[RPBE//rev-vdW-DF2] Al(CH₃CH(CH₂)CH₃)2(Cp)* → Al(CH₃CH(CH₂)CH₃)(Cp)* + CH₃CH(CH₂)CH₃* on the Al/Co-terminated CoAl(110) surface (remark: an adsorbate's ring lies on the surface, and has nearly left its metal): energy barrier for the surface reaction from the adsorbed initial state = 0.37 eV
[harmonic transition-state theory on RPBE//rev-vdW-DF2] the reaction CH2CH* → CH2C* + H* on Si/Ti-terminated Ti5Si3(0001) (remark: the program warned about an electronic state): log10 of the rate constant of the forward reaction in s⁻¹ at 200 °C = 7.0, log10 of the rate constant of the forward reaction in s⁻¹ at 300 °C = 8.1, log10 of the rate constant of the forward reaction in s⁻¹ at 400 °C = 8.9
[r2SCAN ΔSCF on r2SCAN+rVV10 geometries] Si(100)-(2×1) with the dangling bond of every dimer atom saturated by one H, F atom (bonded to Si of the surface; one of 2 alike) of reacted SF4 (split into F2S (on Si) and 2 × F (on Si)), adsorption density 0.85 nm⁻² (remark: not checked against measurements; other products may be lower): E_B(F 1s) minus mean E_B of the 4 F bonded to S in gaseous SF₄ = -3.71 eV, initial-state contribution to the F 1s core-level shift relative to F bonded to S in gaseous SF₄, a mean over 4 such atoms = -1.98 eV, final-state relaxation contribution to the F 1s core-level binding-energy shift vs. gaseous SF₄ (F bonded to S, mean over 4 such atoms) = -1.73 eV
[DD-PBE0 on HSE06 geometries] wurtzite AlN (P6₃mc), Ti–O complex (Ti_{Al}–O_{N}), charge 0, spin 1, about Cs symmetry, nucleus: Al with 3 N at 1.85 to 1.88 Å and 1 O at 1.86 Å, 3.18 Å from the atom with the most spin, mean of 2 alike: aluminum-27 nuclear quadrupole coupling eQV_zz/h = 9.63 MHz, Voronoi atomic spin population ρ = 0.007 electrons
[PBEsol on HSE06 geometries] zincblende SiGe (F4̄3m), Ag-on-Si substitution, an ordered alloy, charge -1, spin 1, about C3v symmetry, nucleus: Ag with 4 Ge at 2.44 to 2.51 Å, part of the defect and with the most spin (remark: the ground state is unsure): Voronoi atomic spin population ρ = 0.249 electrons
[HSE06 ΔSCF on r2SCAN+rVV10 geometries] hydroxylated α-Al₂O₃ (0001) facet with bridge-bonded OH at a surface concentration of 15.3/nm², C atom (in a molecule with no bond to the surface; bonded to 4 C; C-C 1.53 to 1.54 Å) of intact adsorbed 2,2,6,6-tetramethyl-3,5-heptanedione (enol), adsorption density 0.73 nm⁻² (remark: not checked against measurements): core-level C 1s binding-energy shift (relative to C bonded to 4 C in gaseous Hthd, 1.53, 1.53, 1.54 and 1.54 Å from its heavy neighbours) = -0.48 eV
[r2SCAN meta-GGA] Mg grain-boundary diffusion in the (101̄1)[12̄10] symmetric tilt GB of HCP Ru (remark: this method missed its lab check): diffusion activation energy along [12̄10], including any defect formation = 3.57 eV, diffusion activation energy along [101̄2̄], including any defect formation = 4.19 eV, minimum activation energy over directions, referenced to bulk diffusion = -1.33 eV, ΔQ + E_seg for the direction of lowest activation energy, with ΔQ = Q_gb − Q_bulk = -1.63 eV
[HSE06-D3(BJ)//r2SCAN+rVV10] bare monoclinic ZrO2(001), etch step *OH + *OH → *O + H2O(g) (H2O forming from OH and a neighbouring OH; once the site has reacted with 2 HF), 1.07 nm² cell (remark: not checked against measurements; a better way to the gas may need less; the initial surface may have a lower form; the surface is metastable, as it has a lower form): overall E_a (max. rise from any state to a later one, incl. desorption) = 2.37 eV